Calculated properties

1. α-quartz SiO2 (P3221), Hf on Si's site next to interstitial Cu, charge +2, spin 1/2, about C1 symmetry, nucleus: Si with 4 O at 1.57 to 1.68 Å, 2.77 Å from the atom with the most spin: PBEsol on HSE06 geometries net spin within the atom's Voronoi cell -0.001 electrons
2. reaction TaH(NH2)Cp2* → TaHCp2(NH)* + H* on N-terminated ε-TaN(10-11): r²SCAN+rVV10//rev-vdW-DF2 (remark: this method puts whole depositions too far uphill; an adsorbate's ring lies on the surface, and has nearly left its metal) ΔEr (each adsorbed species calculated separately) -1.56 eV
3. wurtzite ZnO (P63mc), Ag on Zn's site next to interstitial Li, charge 0: r²SCAN (remark: such values missed their lab check) initial-state EB(defective) − EB(pristine) for O 1s, averaged over 2 atoms 1.8 Å from the defect center -0.30 eV, initial-state ΔBE(O 1s) w.r.t. perfect crystal (one atom at r = 2.9 Å from defect center, 3rd highest value of 3 site types at this r) -0.41 eV, initial-state ΔEB(O 1s) w.r.t. perfect crystal (one atom at r = 2.9 Å from defect center, 2nd highest value of 3 site types at this r) -0.30 eV, initial-state O 1s ΔBE referenced to the defect-free host (1 atom, distance to defect center 2.9 Å, algebraic maximum over 3 nonequivalent sites at that distance) 0.17 eV, initial-state O 1s core-level shift ΔEB with respect to the perfect crystal for the atom at 3.0 Å from the defect centre 0.26 eV, initial-state EB(defective) − EB(pristine) for O 1s, averaged over 2 atoms 4.0 Å from the defect center 0.09 eV
4. clean tungsten (110) surface, ordered monolayer of C6H6O (R-OH → RO* + ½ H2, R = phenyl), molecules packed at 4.72 per nm², 2 to a cell: BEEF-vdW on rev-vdW-DF2 geometries (remark: not checked against measurements) φ (uncoated substrate) 5.07 eV
5. amorphous GaZnO_x (Ga/Zn = 1/5), O atom (bonded to 4 Zn; 3.19 Å from the defect) at interstitial H (charge +1; as a hydroxyl; nearest metals Zn at 2.4 Å, Ga at 2.5 Å, Zn at 2.6 Å, Zn at 2.6 Å and Zn at 2.8 Å): r²SCAN (remark: not checked against measurements; a learned potential made the glass; includes a lasting rearrangement of the glass; without the cell's charged background, about 0.2 eV higher per unit of positive charge; with the core hole its sign may differ) initial-state O 1s core-level binding energy shift relative to the O average in the defect-free film -0.01 eV, initial-state O 1s core-level binding energy shift relative to the same atom in the defect-free structure 0.07 eV
6. rutile SnO₂, Al-Zn pair (AlSn–ZnSn), charge -2, spin 1/2, about Cs symmetry, nucleus: Zn with 5 O at 2.04 to 2.10 Å, part of the defect, 2.35 Å from the atom with the most spin: DD-PBE0 on HSE06 geometries (remark: the isotropic part lacks core polarization) ⁶⁷Zn Fermi contact parameter a -4.12 MHz, axial component (A∥ − A_iso)/2 of the ⁶⁷Zn hyperfine tensor -0.16 MHz
7. AlN, Li on the Al site (LiAl), spin magnetic moments of 2 and 1 μB in charge states 0 and -1, respectively: r²SCAN (remark: such values missed their lab check) reorganization energy in charge state 0, from the optimized geometry of charge state -1 0.45 eV, mean number of phonons emitted (Huang–Rhys factor) on relaxing in charge state 0 from the charge -1 geometry 6.8, effective phonon energy at charge 0, 0/-1 configuration coordinate 50 meV, reorganization energy in charge state -1, from the optimized geometry of charge state 0 0.51 eV, mean number of phonons emitted (Huang–Rhys factor) on relaxing in charge state -1 from the charge 0 geometry 6.9, effective phonon energy at charge -1, 0/-1 configuration coordinate 60 meV
8. amorphous InGaO_x (In/Ga = 1/5), O atom (bonded to 1 In and 2 Ga; 2.96 Å from the defect) at an O vacancy (charge +2; the missing O was bonded to 3 Ga; nearest metals Ga at 2.1 Å, Ga at 2.4 Å, Ga at 3.0 Å, Ga at 3.1 Å and Ga at 3.6 Å): HSE06 on r²SCAN geometries (remark: such values missed their lab check; a learned potential made the glass; includes a lasting rearrangement of the glass; the sign means little, as η is near 1) C_Q(¹⁷O) -5.59 MHz
9. aqueous-phase hydrolysis of the Y-O linkage by H₃O⁺ in the Y(OH)₂(H₂O)-OY(OH)₂(H₂O) cluster representing Y₂O₃, extra explicit H2O: 3, etchant: 1 mol/L, reaction type: hydrolysis: LC-ωPBE-D3(BJ)/SMD//B3LYP-D4 (remark: this method missed its lab check; the metal has fewer neighbors than in many solids, so may react far more easily than its film; the metal may hold too few waters; ωB97M-V's barriers on metals are below measured ones; forms with a further bridge, which can be much lower, were left out) free energy of activation ΔG_act (25 °C, max. rise from reactants or any prior minimum) 38.5 kJ mol⁻¹, base-10 logarithm of the per-bond Eyring rate in s⁻¹ at 25 °C and an etchant concentration of 1 mol L⁻¹ 6.0
10. alpha-AlF₃ (01-12), 6-fold coordinated site, reaction Al(HCOO)* + 2 F* → Al vacancy + AlF2(HCOO)(g) at a top Al atom (originally bonded to 6 F), 1.92 nm² surface cell: HSE06-D3(BJ)//r²SCAN+rVV10 (remark: not checked against measurements) energy required for desorption of the etch product 6.01 eV
11. amorphous GaZnO_x (Ga/Zn = 5/1), O atom (bonded to 3 Ga; 3.27 Å from the defect) at an O vacancy with one H 2.1 Å away (charge -1; as H on metal; the missing O was bonded to 3 Ga; the metals nearest to the vacant site are Ga at 1.5 Å, Ga at 1.6 Å, Ga at 2.1 Å, Ga at 3.2 Å and Zn at 3.3 Å): r²SCAN (remark: not checked against measurements; a learned potential made the glass; metals trap two of the electrons; without the cell's charged background, about 0.2 eV higher per unit of positive charge; with the core hole its sign may differ) initial-state O 1s core-level binding energy shift relative to the O average in the defect-free film -0.58 eV, initial-state O 1s core-level binding energy shift relative to the same atom in the defect-free structure -0.53 eV
12. a-HfO₂ with OH at 6.7 per 100 Å², recoil ejection of Hf from the surface, kick along the outward normal to the Hf atom, which has 7 Hf-O bonds to the surface and lies 4.27 Å below the highest atom, 1.19 nm² cell at 0 K, one trajectory after a recoil of 27.55 eV, the departing fragment being the kicked atoms with any ligands that hung on them, less any that have broken away: r²SCAN molecular dynamics (remark: a learned potential made the glass) M_frag (atomic spheres) at 221.8 fs 0.08 μB, M_frag (atomic spheres) at 248.8 fs 0.10 μB